Computed values

In3AlPSb3 (Pmm2), neutral Sb-on-In antisite (site 3 of 3), 32-atom cell, from the pure elements / r²SCAN+rVV10 (remark: doubtful: it includes the strain energy of another functional's geometry) / E_f 1.87 eV
Bi2AsSe (R-3m) / DFT-PBEsol / cell volume per atom 26.8 Å3/atom
Cs2PoI6(111) surface (No. 225), film thickness 6.8 Å / TM / electron affinity (EA) 3.80 eV
2H-WTe2 (P63/mmc), neutral W interstitial, 24-atom cell, Te-rich / rev-vdW-DF2 / E_f 3.46 eV
Ru2CoNiAl4 (Cmmm) / hybrid DFT (HSE06) / theoretical energy gap 0.00 eV
MgFeAlO4 (No. 74), Va_Mg[0], supercell size: 28 atoms / LC-ωPBE (remark: doubtful) / theoretical width of the largest electronic gap close to EF 6.444 eV
Ga4AlN2P3, (11-20) film, about 7 Å thick (on the ordered crystal's own axes) / optB88-vdW / ionization potential 5.57 eV
CsCl-type YIn, Y_In[0], supercell size: 32 atoms / DFT-PBEsol / N(E) within ~0.4 eV of EF 0.762 states/eV per atom
α-Sn (Fd-3m), Be substituting for Sn, 1 in 32 / DFT-PBEsol (remark: doubtful) / ΔE_sub 0.93 eV
Sr2SnSe4 (Ama2), Bi substituting for Se (4-fold site), 1 in 16 / hybrid DFT (HSE06) / theoretical width of the largest electronic gap close to EF 1.004 eV / theoretical occupied-unoccupied gap 1.004 eV / total spin moment per cell 1 Bohr magnetons / highest spin magnetic moment among all atomic sites 0.348 Bohr magnetons
AlSb (P42/mnm), (001) surface, 10.9 Å film / hybrid DFT (HSE06) / avg. NN distance rNN 2.641 angstrom / film thickness (nucleus to nucleus) 9.182 angstrom / closest atom–atom distance 2.622 angstrom
IrGa2 (No. 189), Sn_Ga (12-fold site), on 1 of 18 sublattice sites / hybrid DFT (HSE06) / N(E) within ~0.4 eV of EF 0.222 states/eV per atom